Computed values

AuCu (Pmma, #51) | hybrid DFT (HSE06) | electronic DOS in a window of about ±0.4 eV centered on the Fermi energy 0.216 states/eV per atom
In8P6AsSb (Pm, #6), neutral missing phosphorus atom (v_P) (site 6 of 6), 32-atom cell, from the pure elements | DFT (r2SCAN) | defect formation energy 2.55 eV